Calculated properties

With PBEsol, we obtain for the (100) facet of monoclinic Co<sub>2</sub>Fe<sub>3</sub>Pt<sub>4</sub> [C2/m] (7.9 Å thin film) a magnetic moment per atom of 1.56 μB/atom.